DFT results

1. CdI2-type PtO2, +3.6% biaxial strain in the (0001) plane: GW (G₀W₀@PBE) theoretical minimum direct energy gap 2.656 eV
2. Si3C2Ge (P3m1): DFT-r2SCAN volume per atom 13 A^3/atom